Crystal	Symmetry	System	Method	Remark	Electron work function [eV]
Ba₆Mg₅Ag	Cmmm	(100) face, 9.0 Å film	N12	-	2.3
MnGa₁₂	Im-3	(001) face, 11.2 Å film	hybrid DFT (HSE06)	doubtful	4.1
NbAuAl	P-6m2	(11-20) face, 10.9 Å film	MS-B86bl	doubtful: the smearing may have much effect on the result	4.5
TaV2Mn3	P4/mmm	(101) surface, 8.3 Å film	DFT-PBEsol	-	4.1